First-principles data

With r2SCAN meta-GGA, we obtain for Ba2InTaO6 (Fm-3m) a r2SCAN-calculated ε_inf of 4.34.

Calculations on magnesium scandium sulfide (P2/m, no. 10) with r2SCAN meta-GGA yield a r2SCAN-calculated ε_inf of 6.48.

Calculations on potassium hexachlorotitanate(IV) (I4/m, no. 87) with r2SCAN meta-GGA yield a r2SCAN-calculated ε_inf of 3.32.

Calculations on Zn2GeSe4 (P-42m, no. 111) with r2SCAN meta-GGA yield a r2SCAN-calculated ε_inf of 7.19.

Calculations on InGa3AsP3 (Cm, no. 8) with r2SCAN meta-GGA yield a r2SCAN-calculated ε_inf of 10.01.

With r2SCAN meta-GGA, we obtain for tetragonal strontium magnesium molybdenum oxide a r2SCAN-calculated ε_inf of 4.42.

Calculations on ordered In0.5Al0.5N (Pna2_1, no. 33) with r2SCAN meta-GGA yield a r2SCAN-calculated ε_inf of 5.50.

Calculations on Zn2SeIBr (Imm2, no. 44) with r2SCAN meta-GGA yield a r2SCAN-calculated ε_inf of 4.66.

Calculations on Cs2NaBiBr6 (I4/m, no. 87) with r2SCAN meta-GGA yield a r2SCAN-calculated ε_inf of 3.36.

With r2SCAN meta-GGA, we obtain for SrCdZnO3 (Cc, no. 9) a r2SCAN-calculated ε_inf of 4.04.

With r2SCAN meta-GGA, we obtain for CsSrPSe2S2 (Pnma, no. 62) a r2SCAN-calculated ε_inf of 4.09.

Calculations on K2NaBP2 (P4/mbm, no. 127) with r2SCAN meta-GGA yield a r2SCAN-calculated ε_inf of 4.55.

With r2SCAN meta-GGA, we obtain for PbTa2V2O11 (Cm, no. 8) a r2SCAN-calculated ε_inf of 4.56.

With r2SCAN meta-GGA, we obtain for SrGeF4 (P4/nmm, no. 129) a r2SCAN-calculated ε_inf of 2.82.

Calculations on Ba8Ti3SiS16 (Pm, no. 6) with r2SCAN meta-GGA yield a r2SCAN-calculated ε_inf of 5.04.

With r2SCAN meta-GGA, we obtain for Tl2Ba2Si2O7 (R-3m) a r2SCAN-calculated ε_inf of 3.29.